Simulation summary

optB88-vdW predicts that Al4PAs2Sb (I-4) (remark: doubtful: it includes the strain energy of another functional's geometry) has a formation energy of -0.5 eV/atom.

PBEsol predicts that Cu2ZnSnSe2S2 (Cmm2) has a formation energy of -0.4 eV/atom.

SCAN predicts that Li2SnF6 (P-31m) has a formation energy of -3.0 eV/atom.

LDA predicts that NaTaN2 (R-3m) (remark: doubtful: it includes the strain energy of another functional's geometry) has a formation energy of -1.2 eV/atom.

r2SCAN gives Ti2VCN2 (Imm2) a formation energy of -1.4 eV/atom.

r2SCAN+D3(BJ)-ATM+SOC gives Cs2SnBr4I2 (I4/mmm) a formation energy of -1.5 eV/atom.

rev-vdW-DF2 gives Y2RuSi (Amm2) a formation energy of -0.6 eV/atom.

HSE06 predicts that LaAgIn3 (I4mm) (remark: doubtful: it includes the strain energy of another functional's geometry) has a formation energy of -0.5 eV/atom.

PBEsol predicts that AlB3N3P (R3m) has a formation energy of -0.7 eV/atom.

PET-OMat-S (machine-learned potential) gives NaAlS2 (R3m) a formation energy of -1.2 eV/atom.

HSE06 gives Li2ZnGeTe4 (I-4) a formation energy of -0.6 eV/atom.

PBEsol gives Ta2VCo2Cu (C2/m) a formation energy of -0.2 eV/atom.